DFT results

a-HfO₂ slab with 6.7 surface OH per nm², reaction [C4H10O3P]H* + HfCl4 → [C4H10O3P]HfCl3* + HCl at a full inhibitor layer of butylphosphonic acid (bound by BuPO3H2 + OH* → PC4H10O3* + H2O; 3.3 per nm²), 1.19 nm² periodic slab, gas held at 10 Pa by transition-state theory on optB88-vdW//r²SCAN+rVV10 (remark: not checked against measurements; an unconfirmed saddle; one patch of a glass that a learned potential made; the separated products may be too high; with estimated vibrations) -> log10 of the site-normalized net reaction rate in s⁻¹ at 150 °C, with competing channels neglected 4.2, log10 of the site-normalized net reaction rate in s⁻¹ at 250 °C, with competing channels neglected 4.1, log10 of the site-normalized net reaction rate in s⁻¹ at 350 °C, with competing channels neglected 4.1